Within B2GP-PLYP-D3(BJ)//ωB97X-D3(BJ), dissociative ionization of gaseous SiH₂FI into SiH₂I + F⁺ + 2 e⁻ by electron impact (remark: not checked against measurements) is found to have a reaction threshold energy from thermochemistry at 0 K of 23.72 eV. Within DFT-PBEsol, layered hexagonal phase of ZnO with a cadmium cation fraction of 8.33%, constrained to stay flat (stress-free, one quasi-random Zn44Cd4O48 cell) (remark: not checked against measurements) is found to have an energy referenced to the wurtzite polymorph of 117.4 meV per formula unit. Within r2SCAN+SOC + Boltzmann transport with a constant mean free path, YAl₂Ge₂ (yttrium aluminum germanide) (P3̄m1, trigonal) (r2SCAN structure) (remark: the same calculation in r2SCAN missed its lab check; so anisotropic that a polycrystal's value can lie far from the mean) is found to have a single-band carrier concentration at 295 K from the absolute value of the mean R_H of 1.16 ×10²² cm⁻³ and a μ_H(295 K) per nm of mean free path of 2.98 cm²/(V s). Within r2SCAN+rVV10, an antiparallel bilayer of PtSe2 sliding from AbC AcB to AbC BaC stacking (under a vertical pressure of 2 GPa, sites lettered from the bottom, anions in capitals) (remark: not checked against measurements) is found to have an E_DW (shear wall, FK model) of 1.179 eV/nm, a γ_DW (tensile, Frenkel-Kontorova) of 1.965 eV/nm and a FK-model width of a tensile domain boundary of 3.92 nm. An In atom (neighbours O at 2.04, 2.08, 2.12 and 2.13 Å; nearest metal Zn at 3.07 Å; 2.02 Å from the defect) at an O vacancy (charge +1; the missing O was bonded to 3 In; nearest metals In at 2.0 Å, In at 2.0 Å, In at 2.2 Å, Zn at 3.2 Å and Zn at 3.2 Å) in a-In-Zn-O (cation ratio In:Zn = 1:5) was studied in DFT (r2SCAN) (remark: not checked against measurements; a learned potential made the glass; it may ionize in a larger cell; this method's Ga and In couplings were 30 to 70% too small in two measured radicals; the isotropic part lacks core polarization; this form is never the stable one in HSE06), where its isotropic ¹¹⁵In HFCC equals 192 MHz, its A_min(¹¹⁵In) (hyperfine principal value of smallest magnitude) equals 182 MHz, its second-strongest principal hyperfine coupling to the indium-115 nucleus equals 184 MHz and its ¹¹⁵In hyperfine coupling tensor principal component (largest in magnitude) equals 211 MHz. the gas-phase reaction Ru(acac)3 → Ru(CH3C(O)CHCO)(acac)2 + CH3 (acac: acetylacetonate) was studied in ωB97M-V//PBE0-D3(BJ) (remark: not checked against measurements), where its ΔH_r(T = 298 K) equals 266.7 kJ/mol. Within r2SCAN+rVV10, monoclinic Hf₀.₅Zr₀.₅O₂, space group P21/c, with Si substituted on 6.25% of the cation sublattice (clamped to the polar phase's (111) plane at -1% biaxial strain, in its own lowest orientation, one quasi-random Hf15Zr15Si2O64 cell) (remark: the monoclinic phase is strongly distorted) is found to have a mass density of 7.677 g cm⁻³ and an effective polar phonon frequency of 298 cm^-1. An O atom (bonded to 2 In and 1 Zn; 3.73 Å from the defect) at an O vacancy holding one H (charge +1; as H on metal; the missing O was bonded to 4 In; nearest metals In at 2.1 Å, In at 2.2 Å, In at 2.2 Å, In at 2.4 Å and Zn at 3.5 Å) in amorphous In-Zn oxide (In:Zn = 1:1) was studied in DFT (r2SCAN) (remark: such values missed their lab check; a learned potential made the glass), where its C_Q (e²qQ/h) of ¹⁷O equals -3.37 MHz and its quadrupolar asymmetry parameter η_Q equals 0.81. The boron-fluorine pair (B_Ga–F_N) in wurtzite GaN (P6₃mc, hexagonal) (charge +2, Cs symmetry, local vibrational mode: the highest of 9) was studied in DFT (r2SCAN), where its harmonic frequency equals 934 cm^-1 and its mode wavenumber in the harmonic approximation (defect B as B-10 rather than B-11) equals 965 cm^-1. Within PBE0-D3(BJ)//ωB97X-D3(BJ), dissociative electron capture by gaseous Ge(O)H to give GeH + O⁻ (remark: not checked against measurements) is found to have a reaction threshold energy from thermochemistry at 0 K of 3.10 eV. Ge-Sn bond breaking by HF(aq) in GeSn modeled as a GeH₃-SnH₃ cluster (3 further explicit waters, etchant at 1 mol/L, direct path with no adduct) was studied in ωB97M-V/C-PCM//B3LYP-D4 (remark: this method missed its lab check; the change with temperature is unreliable), where its log10 of the reaction rate per bond in 1/s from the Eyring equation at 80 °C with 1 M etchant equals -11.2. a single Cu adatom at an Ni-substituted B-type step of Cu(111), with every second edge atom replaced by Ni was studied in transition-state theory on RPBE with r2SCAN+rVV10's prefactor (remark: the same calculation in r2SCAN+rVV10 missed its lab check on barriers; the added element's arrangement is assumed; the prefactor is assumed, and may be tenfold off), where its k_ex,down per path (T = 25 °C) equals 7e+06 s⁻¹, its k_ex,down per path (T = 100 °C) equals 8.7e+07 s⁻¹, its k_ex,down per path (T = 250 °C) equals 1.5e+09 s⁻¹ and its k_ex,down per path (T = 400 °C) equals 7.5e+09 s⁻¹. Within LAK on r2SCAN geometries, ZnO (P63mc) with Y on 2.78% of the Zn sites (1.2×10²¹ cm⁻³) (periodic array of neutral dopants, at the undoped r2SCAN lattice, no spin-orbit coupling) (remark: not checked against measurements) is found to have a Fermi level position with respect to the conduction band edge (E_F − E_c) of 1.158 eV. Interstitial F next to interstitial H in monoclinic HfO2 (P21/c) (charge -1, spin 1/2, about C1 symmetry, nucleus: O with 4 Hf at 2.14 to 2.27 Å, 2.15 Å from the atom with the most spin) was studied in DD-PBE0 on HSE06 geometries (remark: this charge is never the stable one), where its ¹⁷O hyperfine coupling (A_xx + A_yy + A_zz)/3 equals -1.69 MHz, its anisotropic ¹⁷O hyperfine coupling constant b (A∥ = a + 2b) equals -6.58 MHz, its ¹⁷O NQCC equals 0.33 MHz and its net unpaired spin inside the atomic Voronoi polyhedron equals 0.080 electrons. An In atom (bonded to 6 O; 3.46 Å from the defect) at an O vacancy holding one H (charge -1; as H on metal; the missing O was bonded to 2 In and 2 Zn; nearest metals Ga at 1.6 Å, In at 1.6 Å, Zn at 2.1 Å, Ga at 3.2 Å and Zn at 3.4 Å) in a-InGaZnO (In:Ga:Zn = 3:1:1) was studied in HSE06 on r2SCAN geometries (remark: such values missed their lab check, which had only other elements; a learned potential made the glass; it may ionize in a larger cell; metals trap two of the electrons, and in HSE06 such forms are almost never as stable as charge +1), where its ¹¹⁵In NQCC (C_Q) equals -251 MHz. Within r2SCAN+rVV10, the Co monomer on Ru(0001) with a quarter of the first-layer atoms replaced by Mn (remark: not checked against measurements; the program warned about an electronic state; the added element's arrangement is assumed) is found to have an E_d (hopping, easiest direction) of 0.534 eV. Within RPBE//rev-vdW-DF2, the reaction RhCp(CO)* → Rh(CO)* + (Cp)* on Rh(111) (remark: this method puts whole depositions too far uphill) is found to have a ΔE_rxn (species adsorbed separately) of -0.21 eV. the gas-phase reaction PH2(SMe) → PH2 + SMe was studied in a collision-limit estimate on r2SCAN-D4//PBE0-D3(BJ) (remark: not checked against measurements), where its log10 of the upper-bound first-order rate constant (s⁻¹) in the high-pressure limit at 200 °C equals -10.0, its log10 of the upper-bound first-order rate constant (s⁻¹) in the high-pressure limit at 300 °C equals -5.1 and its log10 of the upper-bound first-order rate constant (s⁻¹) in the high-pressure limit at 400 °C equals -1.7. Within RPBE//rev-vdW-DF2, BF adsorbed on the W (110) facet (remark: the same calculation in rev-vdW-DF2 missed its lab check) is found to have a formation energy w.r.t. BH₃(g) + HF(g) + H₂(g) of -2.46 eV. Within transition-state theory on rev-vdW-DF2//r2SCAN+rVV10 (no better than guessing on published processes), the initial uptake of tetrakis(dimethylamido)zirconium after the inhibitor bis(dimethylamino)dimethylsilane (100 Pa; a full layer wherever it stays) on Cu(111) (clean) vs. a-SiO₂ (4.1 OH nm⁻²) (precursor at 10 Pa) (remark: this method missed its lab check on sticking probabilities; first steps on ideal surfaces, not a film's selectivity; one patch of a glass that a learned potential made; the slab has a lower form; this approach missed its lab check on selectivity; uptake on Cu(111) may be too high; uptake on SiO2 may be too high) is found to have a base-10 logarithm of the uptake rate on Cu(111) relative to SiO₂ at 150 °C of 10.6 and a base-10 logarithm of the uptake rate on Cu(111) relative to SiO₂ at 250 °C of 9.3. Within DFT (r2SCAN), an O atom (bonded to 2 In, 1 Ga and 1 Zn; 2.76 Å from the defect) at interstitial H (charge -1; as H on metal; nearest metals In at 1.8 Å, In at 2.3 Å, Zn at 2.4 Å, Zn at 3.0 Å and Zn at 3.1 Å) in amorphous In-Ga-Zn oxide (In:Ga:Zn = 2:1:1) (remark: not checked against measurements; a learned potential made the glass; usually not the lowest form at this charge; without the cell's charged background, about 0.2 eV higher per unit of positive charge; with the core hole its sign may differ) is found to have an O 1s XPS binding energy shift (initial-state approximation) referenced to the mean of all O sites in the defect-free film of 0.12 eV and an O 1s binding energy shift without final-state effects, relative to the same atom in the absence of the defect of -0.27 eV. Within DFT-PBEsol, a single Ru adatom at an A step (with a square microfacet) of Ir(111) (remark: the same calculation in r2SCAN+rVV10 missed its lab check on metal adatoms; functionals disagree on its spin) is found to have a ΔE_ads at the bottom of the step, from the free atom (negative for exothermic adsorption) of -7.300 eV. Within hybrid DFT (HSE06), N on O's site in amorphous In-Ga-Zn oxide (In:Ga:Zn = 4:2:3) (at an O site originally bonded to Ga at 1.85 Å, Zn at 1.87 Å, In at 2.14 Å, Fermi level at the conduction band minimum, against ½N2 and ½O2) (remark: a learned potential made the glass; not checked against measurements, and a related check on crystals missed; a single hole may be bound too weakly; one site in one model) is found to have a formation energy of the defect in the 0 charge state of 4.64 eV. Within ωB97M-V//ωB97X-D3(BJ), the gas-phase ion-pair formation e⁻ + Rh(hfac)(cod) → Rh(hfac)⁻ + cod⁺ + e⁻ (cod: 1,5-cyclooctadiene, hfac: hexafluoroacetylacetonato) (remark: not checked against measurements; the double hybrid and the other functionals disagree; spin-contaminated) is found to have a reaction threshold energy from thermochemistry at 0 K of 10.59 eV. the TiCl₄* + AlH₂* ⟶ AlH₂Cl* + TiCl₃* step at the Al-terminated γ-TiAl (110) slab was studied in optB88-vdW//rev-vdW-DF2 (remark: this method puts whole depositions too far uphill; a bond is so stretched that an adsorbate may be little more than its pieces), where its ΔE_rxn (species adsorbed separately) equals 0.03 eV. Within ωB97M-V//ωB97X-D3(BJ), gaseous CrH (name: chromium monohydride) (remark: a ground state's spin is unsure; spin-contaminated) is found to have a Cr 4s weight in the excess-electron MO of the relaxed anion of 63 %, a H 1s weight in the excess-electron MO of the relaxed anion of 12 %, a proportion of the additional electron's orbital in the relaxed negative ion not described by the free atoms' occupied shells of 23 % and an rms radius of the anion orbital holding the extra electron after geometry relaxation of 2.9 angstrom. Within r2SCAN+rVV10, P42/nmc ZrO₂ containing 3.12% uncompensated V_O per O site (clamped to the polar phase's (111) plane at 0% biaxial strain, in its own lowest orientation, Zr32O62 cell) (remark: this method missed its lab check) is found to have an orientationally averaged static dielectric constant, clamped cell of 48.0, a static permittivity normal to the film at fixed strain, with its fourfold axis at about 55° to the film's normal of 50.6, a lowest principal static dielectric constant at constant strain of 18.5, a middle eigenvalue of the static dielectric tensor at fixed strain of 57.6 and a greatest principal value of the static relative permittivity tensor at zero strain change of 67.8. A surface Al atom (bonded to 5 O; 1.4 Å below the adsorbate-free surface's top heavy atom) beside intact adsorbed MoF6 on hydroxylated α-Al₂O₃(0001) slab carrying 15.3 bridging OH groups per square nanometer of surface (coverage 0.73 per nm²) was studied in HSE06 ΔSCF on r2SCAN+rVV10 geometries (remark: its lab check passed, but had no case like this; its calibration, in a metal, may not carry over; a bond of the surface opens), where its BE(Al 2p3/2) relative to E_vac of the surface prior to adsorption (single-line experimental calibration) equals 77.92 eV. Within PBE0-D3(BJ)/SMD//B3LYP-D4, H₃O⁺-assisted hydrolysis of Al(OH)₂(H₂O)–OAl(OH)₂(H₂O) (a cluster mimicking Al₂O₃) at the Al–O bond in water (3 further explicit waters, etchant at 1 mol/L, hydrolysis) (remark: this method missed its lab check; the metal has fewer neighbors than in many solids, so may react far more easily than its film; the metal may hold too few waters; ωB97M-V's barriers on metals are below measured ones; forms with a further bridge, which can be much lower, were left out) is found to have an activation free energy at 25 °C (largest rise from the reactants or any earlier minimum) of 49.9 kJ/mol and a log10 of the reaction rate per bond in 1/s from the Eyring equation at 25 °C with 1 M etchant of 4.0. Cu6 supported on Si(100)-2×1 saturated with NH₂ and H (one of each per dimer, all NH₂ on the same side of the row) (lowest form found, unreacted with the surface) was studied in rev-vdW-DF2 (remark: the same calculation in r2SCAN+rVV10 missed its lab check; an atom lies within the surface; a larger cell may hold a lower, longer shape; rests on an intact structure that is metastable against reacting with the surface), where its formation energy per metal atom (reference: bulk metal) equals 1.00 eV, its average binding energy per atom of the supported cluster, free-atom reference (positive = bound) equals 2.60 eV, its fragmentation energy, N → 4 + 2 atoms, both fragments adsorbed equals 0.93 eV and its fragmentation energy, N → 3 + 3 atoms, both fragments adsorbed equals 0.62 eV. Ag on Si's site in NiSi (Pnma) was studied in PBEsol + defect scattering theory (remark: not checked against measurements), where its Tr(Δρ_0)/(3c) (c → 0) equals 8.18 μΩ cm per at.%. the oxidation of the Ge–Si bond in SiGe (modeled as the cluster Ge(SiH₃)(OH)₂-SiH₃) by H₂O₂ together with H₃O⁺ in water (3 further explicit waters, etchant at 1 mol/L, its parts already together, multistep oxidation) was studied in PBE0-D3(BJ)/SMD//B3LYP-D4 (remark: this method missed its lab check; in ωB97M-V/SMD it lies below a neighboring minimum, so is no barrier from that side), where its G(TS1) − ΣG(isolated reactants) at 25 °C (Si–O bond formation and 2 H transfers) equals 62.0 kJ/mol.